DFT results

| crystal | space group | case | theory | remark | calculated band gap [eV] |
|---|---|---|---|---|---|
| SmAl3(BO3)4 | R32 | - | DD-r2SCANH | 4f levels left out | 9.1 |
| RbAgZrS3 | Cmcm, no. 63 | - | hybrid DFT (HSE06) | - | 1.7 |
| Ba3La8EuF32 | P1, no. 1 | - | PBE0 | - | 4.7 |
| BaSb2B2O7 | R32, no. 155 | - | hybrid DFT (HSE06) | - | 3.5 |
| Sn3GeO5 | P21 | - | HSEsol | - | 2.2 |
| Hf5Al3N | P63/mcm, no. 193 | - | hybrid DFT (HSE06) | - | 0.0 |
| HfSe2S | P21/m, no. 11 | - | hybrid DFT (HSE06) | - | 1.3 |
| RhAsSe | P213 | - | hybrid DFT (HSE06) | - | 1.5 |
| Ba2Sn3O8 | C2/m, no. 12 | - | DD-r2SCANH with spin-orbit coupling | - | 5.2 |
| SnV4O12 | C2, no. 5 | - | hybrid DFT (HSE06) | - | 4.4 |
| CsVN2 | Fd-3m | - | hybrid DFT (HSE06) | - | 1.3 |
| Ti4In3 | I4/mmm, no. 139 | - | DFT (r2SCAN) | - | 0.0 |
| Zr3GeO8 | P-43m | - | hybrid DFT (HSE06) | - | 5.7 |
| CdAlSbS | R3m, no. 160 | - | hybrid DFT (HSE06) | - | 1.0 |
| Ho6OsO12 | R-3 | - | hybrid DFT (HSE06) | 4f levels left out | 1.4 |
| Mn2SiS4 olivine | - | - | DFT (r2SCAN) | - | 1.4 |
| Li2NbOF5 | Cm, no. 8 | - | hybrid DFT (HSE06) | - | 6.1 |
| CaTeO4 | Pbcn, no. 60 | start: r²SCAN | GW (G0W0 from r2SCAN) | - | 5.4 |
| ordered Mg0.5Hg0.25Zn0.25S | I-42m, no. 121 | - | r2SCANh | - | 2.8 |
| Y2Cu2Ag | Cmmm, no. 65 | - | DFT (r2SCAN) | - | 0.0 |
| Ba8ScRh7F40 | P-1, no. 2 | - | hybrid DFT (HSE06) | - | 2.7 |
| Ag16Cu8NiO4(PO4)7 | P1, no. 1 | - | hybrid DFT (HSE06) | - | 0.7 |
| Na2PdSe2 | Cmc21, no. 36 | - | r2SCANh | - | 1.5 |
| FeCo7 | Im-3m, no. 229 | - | DFT (r2SCAN) | - | 0.0 |